| Formula | Space group | Case | Method | Remark | Result |
|---|---|---|---|---|---|
| Sc4SbTe3 | I4/mmm | - | r2SCAN+SOC | doubtful: it includes the strain energy of another functional's geometry | formation energy -1.27 eV per atom |
| Bi8Te3 | C2/m | substitutional In on the Bi site (In_Bi) (site 4 of 4), 1 in every 24 substituted | PET-OMat-S (machine-learned potential) | doubtful: it includes the strain energy of another functional's geometry | energy of substitution 0.65 eV |
| V4AuC2S | P-6m2 | neutral S antisite on the Au site (S_Au), 32 atoms/cell | DFT-HSE06 | - | DOS within ~0.4 eV of E_F 0.454 states/eV per atom |
| In4Al3Sb7 | Imm2 | substitutional Cd on the In site (Cd_In) (site 2 of 2), 1 in every 8 substituted | DFT-HSE06 | - | theoretical energy separation between the highest filled and lowest empty states 0.000 eV |
| Co2Pt (110) surface | I4/mmm | film thickness 3.7 Å | HISS | - | theoretical VBM–CBM gap 0.00 eV |
| Rb2CdCl2Br2 | I4/mmm | - | PET-OMAD-S (machine-learned potential) | without LO-TO splitting | top zone-centre optical mode 239 cm-1 |
| TaMoSi | Pnma | (100) surface, 10.2 Å film | SevenNet-l3i5 (machine-learned potential) | - | surface energy 2.87 J/m² |
| PtPdTe3Se | P3m1 | 2D form, number of layers: 2 | r2SCAN+D3(BJ) | - | cleaving energy 0.81 J/m² |
| double perovskite Sr2CrNbO6 | - | - | MACE-MPA-0 (machine-learned potential) | not the ground state | bulk modulus K 161 GPa |
| CoPd2 (001) surface | C2/m | film thickness 17.8 Å | HSE03 | - | DOS within ~0.2 eV of E_F 0.303 states/eV per atom; spin polarisation near the Fermi level -30.46 %; largest local spin magnetic moment μ_spin 2.443 μB |
| AgSeO3 | P2_1/m | 2D form, 1 ML | HSE06+D3(BJ) | - | theoretical VBM–CBM gap 0.00 eV |
| Cd4HgSeTe4 | I-4 | As substituting for Te, 1 in 12 | DFT-r2SCAN | - | cell length a 10.21 angstrom; lattice parameter c 6.401 angstrom; average distance from the dopant site to its 4 nearest neighbors 2.590 angstrom; ΔV_atom/V_atom -1.600 % |